Simulation summary

compound & space group & system & theory & remark & result \\
\hline
zinc-blende Si$_{0.5}$Ge$_{0.5}$ & F-43m & defect pair of the germanium vacancy and a carbon-on-silicon substitution, ordered-alloy cell, N↑ − N↓ equivalent to 1 μB with defect charge -1 and 0 μB with defect charge -2 & HISS & the same atoms are lower as another defect; from an extrapolated curve; such barriers missed their lab check, and real ones can be far lower & classical h⁺ capture barrier (CCD curve crossing, q$_{initial}$ = -2) 1.30 eV \\
baddeleyite (ZrO$_{2}$) & - & selenium-on-oxygen substitution, O site, CN = 3 (Zr), d$_{avg}$ = 2.09 Å, M = 0 μB (q = 0), 1 μB (q = -1) & DD-r²SCAN & from an extrapolated curve; such barriers missed their lab check, and real ones can be far lower & classical electron trapping barrier from configuration-coordinate potential energy curves, defect charge 0 before capture 0.01 eV; nonradiative electron capture barrier in the Marcus approximation, charge state 0 before capture 0.02 eV \\